Computed values

- rhombohedral PbRuO3 [R3m], using the PbZrO3 cell parameters: PBE net magnetic moment 0.39 μB/atom
- orthorhombic Ga2AlAs3 [Imm2]: HSE06@PBE computed band gap 1.72 eV
- orthorhombic InGaAlN3 [Cmc2_1]: r2SCAN+rVV10 mean electron effective mass 0.19 m_e
- hexagonal Mo2SeTe3 [P-6m2]: GLLB-SC mean electron effective mass 0.67 m_e
- tetragonal yttrium orthotantalate (YTaO4) [P-4m2], at p = 4.5 GPa: PBEsol lattice constant a 3.535 Å, lattice constant c 5.276 Å, density 8.406 g/cm³, mean distance to the nearest neighbour 2.095 Å, mean distance from the Y site to its 4 nearest neighbours 2.167 Å; vs experiment: YTaO4 (phase not stated) at ambient pressure: density = 7.5 g/cm³ (Nb-activated phosphor)
- Cu3Al [P-3m1]: SevenNet-0 (machine-learned potential) volume 12.5 Å³/atom
- Y2O3 [P21/m]: GLLB-SC hole mass (harmonic mean over directions) 1.509 m_e
- cubic V4AlSe8 [F-43m]: SevenNet-0 (machine-learned potential) formation energy -0.79 eV/atom